At the PBE level, neutral interstitial indium (In_{i}) in Ag2In3 intermetallic (#164) (30-atom supercell, In-rich conditions) (remark: doubtful: it includes the strain energy of another functional's geometry) shows a defect formation enthalpy ΔHf of 0.3 eV. At the MACE-MPA-0 (machine-learned potential) level, neutral interstitial gallium (Ga_{i}) in ordered Ga0.5Al0.5P (#115) (relative to the pure elements, supercell of 32 atoms) shows a defect formation enthalpy ΔHf of 2.7 eV. According to PBEsol, a neutral tantalum vacancy (VTa) (next to 1 C and 5 N) in Ta3Nb3C2N4 (#8) (relative to the pure elements, supercell of 36 atoms) has a defect formation enthalpy ΔHf of 2.6 eV. According to MACE-MPA-0+D3(BJ) (machine-learned potential), a neutral oxygen vacancy (VO) in cuprite (Cu2O) (24-atom supercell, O-rich conditions) has a defect formation enthalpy ΔHf of 2.2 eV. According to PBEsol, neutral interstitial silicon (Si_{i}) in Si (relative to the pure elements, supercell of 54 atoms) (remark: doubtful: it includes the strain energy of another functional's geometry) has a defect formation enthalpy ΔHf of 3.0 eV. According to MACE-MPA-0 (machine-learned potential), a neutral aluminum vacancy (VAl) (6-fold site) in indium gallium aluminum oxide InGaAl2O6 (#8) (relative to the pure elements, supercell of 30 atoms) has a defect formation enthalpy ΔHf of 11.8 eV. At the r2SCAN+D3(BJ) level, a neutral tellurium-on-zinc antisite defect (TeZn) (site 4 of 6) in Zn6S4SeTe (#156) (relative to the pure elements, supercell of 36 atoms) (remark: doubtful: it includes the strain energy of another functional's geometry) shows a defect formation enthalpy ΔHf of 3.9 eV. At the rev-vdW-DF2 level, a neutral Te-on-Se antisite (site 1 of 2) in Mo2SSe2Te (P3m1) (24-atom cell, from the pure elements) shows a defect formation enthalpy ΔHf of 0.7 eV. According to optB88-vdW, a neutral germanium vacancy (VGe) (site 2 of 3) in ordered Si0.125Ge0.875 (#160) (+1.6% biaxial (111) strain, 32-atom supercell, Si-rich conditions) (remark: doubtful: it includes the strain energy of another functional's geometry) has a defect formation enthalpy ΔHf of 2.4 eV. At the r²SCAN level, a neutral aluminum-on-copper antisite defect (AlCu) (site 3 of 3) in Ag3Cu3AlSn intermetallic (#6) (relative to the pure elements, supercell of 32 atoms) shows a defect formation enthalpy ΔHf of -0.1 eV. At the MACE-MPA-0 (machine-learned potential) level, a neutral oxygen vacancy (VO) (site 2 of 3) in ordered Ge0.25Si0.75O2 (#65) (relative to the pure elements, supercell of 24 atoms) shows a defect formation enthalpy ΔHf of 5.8 eV. At the PET-OMat-S (machine-learned potential) level, a neutral indium-on-arsenic antisite defect (InAs) (next to 3 Ga and 1 In) in ordered In0.5Ga0.5As (#156) (relative to the pure elements, supercell of 36 atoms) shows a defect formation enthalpy ΔHf of 1.8 eV. According to PBE, a neutral niobium-on-hafnium antisite defect (NbHf) in titanium hafnium niobium carbide TiHfNbC3 (#156) (relative to the pure elements, supercell of 24 atoms) (remark: doubtful: it includes the strain energy of another functional's geometry) has a defect formation enthalpy ΔHf of 0.5 eV. According to PBE, a neutral germanium vacancy (VGe) in GeSi2C2Sn (#156) (relative to the pure elements, supercell of 24 atoms) (remark: doubtful: it includes the strain energy of another functional's geometry) has a defect formation enthalpy ΔHf of -0.5 eV. At the WC level, a neutral niobium vacancy (Vac_{Nb}) in vanadium tantalum niobium carbide VTaNbC3 (#156) (relative to the pure elements, supercell of 24 atoms) (remark: doubtful: it includes the strain energy of another functional's geometry) shows a defect formation enthalpy ΔHf of 4.9 eV. According to vdW-DF-cx, a neutral lead-on-sulfur antisite defect (PbS) (next to 3 Pb) in Pb6Zn2S3Se5 (#6) (relative to the pure elements, supercell of 32 atoms) (remark: doubtful: it includes the strain energy of another functional's geometry) has a defect formation enthalpy ΔHf of 3.5 eV. According to MACE-MPA-0 (machine-learned potential), a neutral tin vacancy (VSn) (site 1 of 2) in titanium tin oxide TiSn3O8 (#65) (relative to the pure elements, supercell of 24 atoms) has a defect formation enthalpy ΔHf of 11.0 eV. According to MACE-MPA-0 (machine-learned potential), a neutral oxygen vacancy (VO) (next to 5 Mg and 1 Zn) in magnesium zinc oxide Mg5Zn2O7 (#12) (relative to the pure elements, supercell of 56 atoms) has a defect formation enthalpy ΔHf of 6.5 eV. According to PET-OMAD-S+D3(BJ) (machine-learned potential), a neutral S vacancy (site 4 of 4) in Mo3WS8 (Imm2) (24-atom cell, from the pure elements) has a defect formation enthalpy ΔHf of 3.7 eV. At the MACE-MPA-0 (machine-learned potential) level, neutral interstitial gallium (Ga_{i}) in InGa2SbAs2 (#156) (relative to the pure elements, supercell of 24 atoms) shows a defect formation enthalpy ΔHf of 1.5 eV. At the PBE level, a neutral C-on-N antisite (site 4 of 4) in Hf4TiCN4 (Cm) (30-atom cell, from the pure elements) shows a defect formation enthalpy ΔHf of 1.3 eV. At the PBE level, a neutral carbon vacancy (VC) in Ge3Si2C (#156) (relative to the pure elements, supercell of 24 atoms) shows a defect formation enthalpy ΔHf of -1.7 eV. According to PET-OMat-S (machine-learned potential), a neutral Pb vacancy in PbGeO3 (R3c) (30-atom cell, from the pure elements) has a defect formation enthalpy ΔHf of 3.5 eV. At the PBEsol level, a neutral titanium vacancy (VTi) in TiGa3 intermetallic (#221) (32-atom supercell, Ga-rich conditions) (remark: doubtful) shows a defect formation enthalpy ΔHf of -0.7 eV.